Calculated properties

[DFT-PBEsol] Rb2PdBr4Cl2 (I4/mmm), (101) surface, 5.9 Å film: computed band gap = 0.93 eV
[DFT-PBEsol] hexagonal Ir2Zr12TeSe3 (P-6): density of states within about 0.4 eV of the Fermi level = 0.686 states/eV per atom, energy of mixing from Zr6IrTe2 and Zr6IrSe2 in the P-62m structure = 4.353 meV/atom
[DFT-PBEsol] orthorhombic Cu2AgPS4 (Pmn2_1), point defect Ir_Ag, substitution level 1/4 (remark: doubtful): computed widest gap near the Fermi level = 0.354 eV
[DFT-r2SCAN] rhombohedral Zn7S6Te (R3m), neutral point defect V_S (site 6 of 6), 42 atoms/cell: mean outward shift of the defect site's first shell of neighbours = -0.136 Å, largest shift of a host atom = 0.666 Å
[DFT-r2SCAN] tetragonal Ni2RhSc3(1 1 0) surface (P4/mmm), 8.9-Å-thick slab: mean distance to the nearest neighbour = 2.614 Å, distance between the film's outermost nuclei = 6.873 Å, shortest distance between two atoms = 2.517 Å
[PET-OMat-S (machine-learned potential)] orthorhombic PtNiVSi3 (I2_12_12_1): transverse speed of sound in a polycrystal = 2.542 km/s, elastic Debye temperature = 346.4 K
[DFT-HSE06] monoclinic FeRb2I4 (P2_1), neutral point defect V_Rb (7-fold site), 28 atoms/cell (remark: doubtful): computed widest gap near the Fermi level = 1.730 eV
[DFT-PBEsol] trigonal AlAu6La2(11-20) surface (P-3m1), 12.5-Å-thick slab: surface energy = 1.01 J/m²
[DFT-HSE06] ZrTiC2 (R-3m), (11-20) surface, 4.8 Å film: work function = 3.74 eV
[DFT-HSE06] tetragonal lead titanate (remark: doubtful: it relaxed to a cell whose proportions differ from the given one's by over 8%): computed widest gap near the Fermi level = 3.211 eV, computed gap between filled and empty levels = 3.211 eV
[PET-OMAD-S (machine-learned potential)] rhombohedral Y3LaCa3Te8 (R-3m), neutral point defect V_Ca, 30-atom cell, chemical potentials of the pure elements: formation energy = 1.80 eV
[DFT-HSE06] triclinic Ga2AsSb (P1): computed widest gap near the Fermi level = 0.800 eV, computed gap between filled and empty levels = 0.800 eV; vs experimental value: GaAs0.5Sb0.5 (alloy, F-43m): band gap 0.81 eV